clean m-ZrO$_2$(-111), surface Zr atom (bonded to 6 O, and to P of the adsorbate; 1.1 Å below the adsorbate-free surface's top heavy atom) beside intact adsorbed PH3, surface coverage 0.75 nm⁻²; r²SCAN+rVV10; shortest bond length Zr-O 2.08 Å; longest bond length Zr-O 2.31 Å; bond length Zr-P (to the adsorbate) 2.88 Å